Crystal, Space group, Theory, Result
tetragonal NaCrTe, "P4/nmm, tetragonal", DFT (r2SCAN), magnetic moment 0.00 μB per atom
trigonal SrAc2ThO6, "P-3m1, trigonal", DFT (r2SCAN), magnetic moment 0.00 μB per atom
Li9Ge2B, P6/mmm, DFT (r2SCAN), calculated band gap 0.00 eV
rhombohedral Mg6Ni3Ru, "R32, rhombohedral", DFT (r2SCAN), volume 15.8 Å³ per atom
cubic GdAu4Sn, "F-43m, cubic", DFT (r2SCAN), magnetic moment 0.00 μB per atom
rhombohedral KAl(CO3)2, "R-3m, rhombohedral", r²SCAN+rVV10, shear modulus 41.3 GPa; Young's modulus 106 GPa
monoclinic Ag2BiF7, "C2/c, monoclinic", r²SCAN+rVV10, volume 16.1 Å³ per atom
orthorhombic BeMnCl4, "Cmcm, orthorhombic", r²SCAN+rVV10, volume 20.7 Å³ per atom